At the r2SCAN+rVV10 level, C13H13N3O (space group Pc) shows a first-neighbor distance r(H–N) of 1.02 Å, a first-neighbor distance r(C–H) of 1.08 Å, a first-neighbor distance r(C–O) of 1.23 Å, a first-neighbor distance r(C–N) of 1.34 Å and a shortest C–C distance of 1.38 Å.

At the r2SCAN+rVV10 level, Na5TaS4Cl2 (space group Amm2) shows a density of states effective mass for electrons of 2.0 m₀, a conduction-band effective DOS at 300 K of 7e+19 cm⁻³, an energy separation to the next conduction band of 0.01 eV, a hole mass of 1.4 m₀, a valence-band density-of-states effective mass of 2.8 m₀ and a valence-band effective DOS at 300 K of 1.2e+20 cm⁻³.

At the r²SCAN level, ScHfPd4Ga2 (space group P-6m2) shows an unsigned quadrupole coupling constant (QCC) of Hf of 1060 MHz, a highest nuclear quadrupole resonance frequency of hafnium of 227 MHz, an electric field gradient Vzz at Ga of 10.8 ×10²¹ V/m², a η of the EFG at Ga of 0.00, an unsigned quadrupole coupling constant (QCC) of Ga of 44.8 MHz and a highest nuclear quadrupole resonance frequency of gallium of 22.4 MHz.

At the r2SCAN+SOC level, Ba4GdSbO8 (space group Cmmm) shows a spin part of the magnetisation of 0.34 T.

At the r²SCAN level, KNp(SO4)2 (space group P-1) shows an elastic modulus c45 of 3.2 GPa, an elastic modulus c46 of -5.4 GPa and an elastic modulus c56 of -11.2 GPa.

According to r2SCAN+rVV10, C20H17NO8S2 (space group P1) has a ratio of bulk modulus to shear modulus of 3.11, a longitudinal sound velocity of 3.17 km s⁻¹, a vt of 1.50 km s⁻¹, an average sound speed v_avg of 1.69 km s⁻¹, a Debye temperature TD of 231 K and a lower limit of lattice thermal conductivity of 0.72 W/m-K.

According to r²SCAN, KMo3Se3 (space group P63/m) has an unscreened Drude ħω_p of 1.74 eV, a lowest bare plasma energy over all polarisations of 0.04 eV, a ħω of the lowest plasmon of 0.79 eV, an interband absorption edge of 1.94 eV, a spectral width of the transmission window above the plasmon of 1.14 eV and a solar absorptivity of the opaque material of 65 %.

When GdAl (Pm-3m) is measured, the density is 5.937 g/cm³ (cubic, X-ray density). At the r²SCAN level, CsCl-type GdAl (space group Pm-3m) shows an elastic shear modulus of 35.0 GPa, a modulus of elasticity in tension of 88.5 GPa, a Poisson coefficient of 0.26, a mass density of 6.37 g cm⁻³, a B of 62.5 GPa and a universal anisotropy index A^U of 4.0.

According to r2SCAN+rVV10, tetraphosphorus hexasulfide (space group P21/m) has a bulk modulus B0 of 12 GPa.

At the r²SCAN level, CuNi3Pd2Te8 (space group R3m) shows an electric field gradient Vzz at Cu of -0.45 ×10²¹ V/m², a η of the EFG at Cu of 0.03, an unsigned quadrupole coupling constant (QCC) of Cu of 2.37 MHz, a highest nuclear quadrupole resonance frequency of copper of 1.19 MHz, an electric field gradient Vzz at Ni of -1.98 ×10²¹ V/m² and a η of the EFG at Ni of 0.24.

At the r²SCAN level, ErMoB3 (space group P21/m) shows an electronic DOS at the Fermi energy of 0.20 per eV per atom.

At the r²SCAN level, Mg2Ni5GaB2 (space group P4/mbm) shows a ρλ figure of merit along the worst transport axis of 16.7 ×10⁻¹⁶ Ω m².

According to r2SCAN+rVV10, ZrTaTe4 (space group C2/m) has a CIELAB lightness of 62, an a* of 7, a color parameter b* of 3 and a C* (CIELAB color) of 8.

At the r²SCAN level, Sc3MgC (space group Pmmm) shows a PDOS(EF) of scandium 3d orbitals per eV per atom of Sc of 0.58 and a PDOS(EF) of carbon 2p orbitals per eV per atom of C of 0.059.

According to r²SCAN, SrAl (space group Cmcm) has a PDOS(EF) of strontium 4d orbitals per eV per atom of Sr of 0.56 and a PDOS(EF) of aluminum 3p orbitals per eV per atom of Al of 0.85.

At the r²SCAN level, BaLaGe2 (space group Cmcm) shows a logarithmic volume derivative of the magnetic moment of 1.20 and a B of 41.9 GPa.